First-principles data

Formula & Symmetry & Case & expt. & Method & Result \\
\hline
half-Heusler GeNiTi & - & - & - & LDA & shear modulus (Hill average) 94.06 GPa; Young's modulus (Hill average) 238.8 GPa; elastic constant C11 282.0 GPa; elastic constant C12 117.7 GPa; elastic constant C44 102.9 GPa; Poisson's ratio (Hill average) 0.269 \\
α-Gd$_{2}$S$_{3}$(0 0 1) slab & - & 15.1 Å film & bulk Gd2S3 (phase not stated): band gap 2.55 eV & HSE06 & calculated band gap 1.6 eV \\
Ir$_{4}$Nb$_{5}$Rh(1 0 1) slab & No. 123 & 11.2 Å film & - & r2SCAN & mean distance to the nearest neighbour 2.685 Å; distance between the film's outermost nuclei 10.53 Å; shortest distance between two atoms 2.608 Å \\
Pd$_{5}$Pt(0 1 0) slab & No. 12 & 4.1 Å film & - & HSE06 & density of states within about 0.2 eV of the Fermi level 1.282 states/eV per atom \\